Calculated properties

[PBEsol ΔSCF on r²SCAN+rVV10 geometries] clean RuAl(110) surface, surface Al atom (bonded to 6 Ru and 4 Al, and to O of the adsorbate; 0.2 Å below the adsorbate-free surface's top heavy atom) beside intact adsorbed WOCl4, coverage 1.00 per nm² (remark: its lab check passed, but had no case like this; its calibration, in a metal, may not carry over; at best metastable, as a reacted form is lower): Al 2p3/2 core-level binding energy relative to EF (calibrated against one experimental peak) = 72.08 eV
[PBEsol ΔSCF on r²SCAN+rVV10 geometries] (0001)-oriented α-Al2O3 with its surface hydroxylated to 15.3 bridging OH per nm², Al atom (bonded to 3 O and Al of the surface) of the adsorbed product of the step O-H* + (O)2AlCl* → (O)3Al* + HCl (earlier: AlCl3 monomer binds at O-H and loses Cl as HCl, then the grafted group loses Cl as HCl to another O-H), coverage 0.73 per nm² (remark: its lab check passed, but had no case like this; its calibration, in a metal, may not carry over; the product may have lower forms): aluminum 2p3/2 ionisation energy referred to the adsorbate-free surface's vacuum level after calibration against a single measured line = 77.23 eV
[RPBE ΔSCF on r²SCAN+rVV10 geometries] clean NiAl(110) surface, surface Al atom (bonded to 6 Ni and Al, and to N of the adsorbate; 0.3 Å above the adsorbate-free surface's top heavy atom; one of 2 alike) beside intact adsorbed Sn(NMe2)4, coverage 1.08 per nm² (remark: its lab check passed, but had no case like this; partly dissociated, with a bond stretched by over 18%; its calibration, in a metal, may not carry over): Al 2p3/2 core-level binding energy relative to EF (calibrated against one experimental peak) = 72.70 eV
[HSE06 ΔSCF on r²SCAN+rVV10 geometries] (101) surface of α-cristobalite SiO2 with a single-silanol density of 4.9 nm⁻², Al atom (in C4H10AlO4; bonded to O and C, and to 2 O of the surface) of the adsorbed product of the step O-AlMe(OiPr)* + O3 → O-Al(OiPr)(CH2-OOOH)* (earlier: AlMe2(OiPr) monomer binds at O-H and loses Me as CH4), coverage 0.61 per nm² (remark: its lab check passed, but had no case like this; its calibration, in a metal, may not carry over; the product may have lower forms): aluminum 2p3/2 ionisation energy referred to the adsorbate-free surface's vacuum level after calibration against a single measured line = 79.69 eV
[HSE06 ΔSCF on r²SCAN+rVV10 geometries] clean AlN(10-10) surface, surface Al atom (bonded to 3 N, and to F of the adsorbate; 0.2 Å below the adsorbate-free surface's top heavy atom; one of 2 alike) beside intact adsorbed SiF4, coverage 1.08 per nm² (remark: its lab check passed, but had no case like this; its calibration, in a metal, may not carry over; at best metastable, as a reacted form is lower): aluminum 2p3/2 ionisation energy referred to the adsorbate-free surface's vacuum level after calibration against a single measured line = 78.37 eV
[r²SCAN ΔSCF on r²SCAN+rVV10 geometries] Al(111) (clean surface), surface Al atom (bonded to 9 Al, and to P of the adsorbate; 0.2 Å above the adsorbate-free surface's top heavy atom) beside intact adsorbed PH3, coverage 0.91 per nm² (remark: its lab check passed, but had no case like this): Al 2p3/2 core-level binding energy relative to EF (calibrated against one experimental peak) = 72.93 eV, Al 2p3/2 binding energy shift relative to the substrate peak = 0.28 eV, initial-state contribution to the substrate-referenced aluminum 2p3/2 binding-energy shift = 0.27 eV, screening component of the substrate-referenced aluminum 2p3/2 binding-energy shift = 0.01 eV